Computed values

crystal	symmetry	system	functional	remark	result
2H-MoS2	P6_3/mmc, no. 194	F substitutional on S next to a Ti substitutional on Mo (F(S)–Ti(Mo)), 2H polytype, at the measured lattice, charge -1, atom: Ti with 1 F at 2.17 Å and 5 S at 2.39 to 2.40 Å, part of the defect	r2SCAN meta-GGA	-	Ti Bader charge q (ground state) 1.65 e
bare (001) surface of C54-TiSi2	-	surface Ti atom (bonded to 8 Si, and to N of the adsorbate; 0.1 Å above the adsorbate-free surface's top heavy atom) beside reacted HfCp(NMe2)3 (split into C6H18HfN3 (on Si and Ti) and C5H5 (on Ti)), at a coverage of 0.64/nm²	r2SCAN on r2SCAN+rVV10 geometries	the thin slab distorts; the surface is metastable, as it has a lower form; other products may be lower	ground-state QTAIM charge of Ti 1.37 e; q_Bader(Ti) with the core hole (hole charge included) 0.97 e
hydroxylated anatase TiO2(001) surface (4.7 terminal OH/nm²)	-	surface Ti atom (bonded to 6 O; 1.4 Å below the adsorbate-free surface's top heavy atom) beside intact adsorbed HfI4, at a coverage of 0.78/nm²	r2SCAN on r2SCAN+rVV10 geometries	the real surface's full reconstruction is left out	ground-state QTAIM charge of Ti 2.31 e
pristine InP(110)	-	Ti atom (in C6H18N3Ti; bonded to 3 N, and to P of the surface) of the adsorbed product of the step Ti(NMe2)4 → Ti(NMe2)3* + NMe2*, at a coverage of 0.68/nm²	r2SCAN on r2SCAN+rVV10 geometries	the product may have lower forms	ground-state QTAIM charge of Ti 1.91 e